| formula | space group | system | functional | result |
|---|---|---|---|---|
| rock-salt InP | - | Cl on the P site (Cl_P), 1 out of 16 | r2SCAN | average DOS within approximately ±0.4 eV of the Fermi level 0.368 states/eV per atom |
| orthorhombic Al1 Ca2 Ga1 | Cmcm | neutral Ga-on-Al antisite (Ga_Al), supercell of 32 atoms | PBEsol | average DOS within approximately ±0.4 eV of the Fermi level 0.623 states/eV per atom |
| r-TiAl₂ | - | Pd on the Al site (Pd_Al) (next to 8 Al and 4 Ti), 1 out of 16 | r²SCAN+rVV10 | average DOS within approximately ±0.4 eV of the Fermi level 0.440 states/eV per atom |
| cubic O1 Ti1 Zr3 | Pm3̄m | neutral O vacancy (V_O), supercell of 35 atoms | SG4 | average DOS within approximately ±0.4 eV of the Fermi level 1.009 states/eV per atom |
| hexagonal Ba1 Si2 | P6/mmm | Eu on the Ba site (Eu_Ba), 1 out of 12 | r2SCAN | average DOS within approximately ±0.4 eV of the Fermi level 0.543 states/eV per atom; spin polarisation of the electronic states near the Fermi level 7.40 %; net μ_spin per cell 6.812 Bohr magnetons; maximum atom-resolved spin moment 6.913 Bohr magnetons |
| monoclinic Ag4 Bi4 Ca3 Pb1 | Cm | - | HSE06 | average DOS within approximately ±0.4 eV of the Fermi level 0.065 states/eV per atom |
| trigonal C3 Nb3 Ta1 W2 | P3m1 | neutral W-on-Nb antisite (W_Nb) (site 3 of 3), supercell of 36 atoms | BLYP | average DOS within approximately ±0.4 eV of the Fermi level 0.399 states/eV per atom |
| tetragonal La5 Te1 Zn2 | I4/mcm | - | r²SCAN+D4 | average DOS within approximately ±0.4 eV of the Fermi level 1.068 states/eV per atom |